crystal, symmetry, method, formation energy per atom [eV per atom]
LiTlC, "F-43m, cubic", GGA-PBEsol, 0.76
In4TeSe2S, "Pm, monoclinic", r2SCAN+D3(BJ), -0.62